[r²SCAN] Hf₃CoAl₃Ge₂ [No. 189]: R at λ = 450 nm = 49 %, R at λ = 550 nm = 51 %, R at λ = 633 nm = 54 %, R at λ = 650 nm = 55 %